We ran optB88-vdW//rev-vdW-DF2 on the reaction Ru(dmpd)2* → Ru(dmpd)* + dmpd* on Ru(10-15) precovered with 1.2 dmpd per nm² (1.69 nm² cell, dmpd: 2,4-dimethylpentadienyl) (remark: the same calculation in rev-vdW-DF2 missed its lab check on clean surfaces' barriers; a lower path may have been missed; the saddle is mainly another motion than the bond's breaking; DFT didn't follow the whole path) and found that its energy of the transition state relative to the gas-phase reactant is -3.06 eV. We ran RPBE//rev-vdW-DF2 on the surface reaction RuO$_4$* → RuO$_3$* + O* on CsCl-type RuSi (110), Ru/Si-terminated, carrying 6.2 Cl per nm² beforehand (slab area 0.97 × 10⁻¹⁴ cm² per cell) (remark: the saddle has no imaginary mode on a rigid slab; the surface itself rearranges; the layer rearranges into a higher form than its reference, and a lower one may exist; the search may have missed a lower arrangement of the layer) and found that its energy of the transition state relative to the gas-phase reactant is -1.38 eV and its energy of the transition state less that on the clean surface, both relative to the gas is 0.93 eV. When CH$_3$CH$_2$OH* → CH$_3$CH$_2$O* + H* on Mo(110) already carrying 2.9 × 10¹⁴ (CH$_3$)$_3$CN/cm² (slab area 1.75 × 10⁻¹⁴ cm² per cell) is calculated with RPBE//rev-vdW-DF2 (remark: any barrier to entering the layer is left out), the energy of the transition state relative to the gas-phase reactant is 1.13 eV. We ran RPBE//rev-vdW-DF2 on the reaction cyclo[CH(CH3)CH2CH2CH2CH2]* → cyclo[C(CH3)CH2CH2CH2CH2]* + H* on Hf/N-terminated HfN(100) and found that its energy of the transition state relative to the gas-phase reactant is 2.26 eV. We ran r²SCAN+rVV10//rev-vdW-DF2 on Nb(CH$_3$)$_3$Cl$_2$* dissociation to Nb(CH$_3$)$_2$Cl$_2$* and CH$_3$* on Si-precovered, Si-terminated NbSi$_2$(10$\bar{1}$2) (13.7 added atoms/nm²) (slab area 1.53 × 10⁻¹⁴ cm² per cell) (remark: the same calculation in rev-vdW-DF2 missed its lab check on clean surfaces' barriers; the layer has a lower arrangement that the search missed; the barrier may be too high, as the path starts above the reactants' lowest state) and found that its energy of the transition state relative to the gas-phase reactant is -0.09 eV and its energy of the transition state less that on the clean surface, both relative to the gas is 1.42 eV. When CH$_3$OH* dissociation to CH$_3$O* and H* on the Rh(111) surface at a Cp precoverage of 1.9 nm⁻² (slab area 1.57 × 10⁻¹⁴ cm² per cell) is calculated with rev-vdW-DF2 (remark: this method missed its lab check on clean surfaces' barriers; any barrier to entering the layer is left out), the energy of the transition state relative to the gas-phase reactant is 0.12 eV. We ran optB88-vdW//rev-vdW-DF2 on the fragmentation of adsorbed SiH$_3$N(CH$_3$)$_2$ into adsorbed SiH$_2$N(CH$_3$)$_2$ and one hydrogen adatom on the Si-terminated (111) face of C54 TiSi$_2$ precovered with bromine at an areal density of 8.8 atoms/nm² (slab area 1.36 × 10⁻¹⁴ cm² per cell) (remark: the same calculation in rev-vdW-DF2 missed its lab check on clean surfaces' barriers; the layer has a lower arrangement that the search missed; the surface itself rearranges; the search may have missed a lower arrangement of the layer; may include a further rebuilding of the surface; the layer is metastable) and found that its energy of the transition state relative to the gas-phase reactant is 0.86 eV. When the reaction NiCp(NO)* → Ni(NO)* + (Cp)* on Ni-terminated δ-Ni2Si(100) (axes b < a < c) precovered with 13.4 Si per nm² (slab area 1.05 × 10⁻¹⁴ cm² per cell) is calculated with r²SCAN+rVV10//rev-vdW-DF2 (remark: the same calculation in rev-vdW-DF2 missed its lab check on clean surfaces' barriers; the barrier may be too high, as the path starts above the reactants' lowest state; the surface itself rearranges; DFT didn't follow the whole path), the energy of the transition state relative to the gas-phase reactant is -1.55 eV. We ran rev-vdW-DF2 on the reaction SiH(CH3)3* → Si(CH3)3* + H* on Ir(111) precovered with 7.8 Cl per nm² (1.03 nm² cell) (remark: this method missed its lab check on clean surfaces' barriers; the search may have missed a lower arrangement of the layer; any barrier to entering the layer is left out) and found that its energy of the transition state relative to the gas-phase reactant is 0.05 eV. When the reaction SiHCl3* → SiCl3* + H* on Si-terminated TaSi2(10-12) precovered with 15.7 F per nm² (1.53 nm² cell) is calculated with rev-vdW-DF2 (remark: this method missed its lab check on clean surfaces' barriers; the layer has a lower arrangement that the search missed; the surface itself rearranges; counts from the reactant's rearranged layer; the top may be too high, as its layer is in a higher form than the reactant's; the search may have missed a lower arrangement of the layer; may include a further rebuilding of the surface), the energy of the transition state relative to the gas-phase reactant is 1.67 eV. We ran rev-vdW-DF2 on the reaction Al(EtCp)(CH3)2* → Al(CH3)2* + (EtCp)* on Al/Ru-terminated RuAl(110) (remark: this method missed its lab check; further bonds break past the saddle) and found that its energy of the transition state relative to the gas-phase reactant is -3.02 eV. When the elementary step SiH$_3$Cl* → SiH$_3$* + Cl* on Si-terminated MoSi$_2$(112) (tetragonal phase) at an initial Cl* coverage of 8.1 nm⁻² (slab area 1.24 × 10⁻¹⁴ cm² per cell) is calculated with optB88-vdW//rev-vdW-DF2 (remark: the same calculation in rev-vdW-DF2 missed its lab check on clean surfaces' barriers; the layer has a lower arrangement that the search missed; the surface itself rearranges; may include a further rebuilding of the surface), the energy of the transition state relative to the gas-phase reactant is 2.06 eV and the energy of the transition state less that on the clean surface, both relative to the gas is 2.05 eV. We ran optB88-vdW//rev-vdW-DF2 on the reaction AlCl3* → AlCl2* + Cl* on Al-terminated Al3Ta(110) precovered with 7.2 Br per nm² (1.4 nm² cell) (remark: the same calculation in rev-vdW-DF2 missed its lab check on clean surfaces' barriers; the layer has a lower arrangement that the search missed; the surface itself rearranges; may include a further rebuilding of the surface; any barrier to entering the layer is left out) and found that its energy of the transition state relative to the gas-phase reactant is -0.28 eV. When the elementary step SiH$_2$Cl$_2$* → SiH$_2$Cl* + Cl* on Si-terminated WSi$_2$(112) (tetragonal phase) at an initial Cl* coverage of 8.0 nm⁻² (slab area 1.24 × 10⁻¹⁴ cm² per cell) is calculated with optB88-vdW//rev-vdW-DF2 (remark: the same calculation in rev-vdW-DF2 missed its lab check on clean surfaces' barriers; the layer has a lower arrangement that the search missed; the barrier may be too high, as the path starts above the reactants' lowest state; the surface itself rearranges; counts from the reactant's rearranged layer; the top may be too high, as its layer is in a higher form than the reactant's; may include a further rebuilding of the surface), the energy of the transition state relative to the gas-phase reactant is 1.79 eV and the energy of the transition state less that on the clean surface, both relative to the gas is 1.77 eV.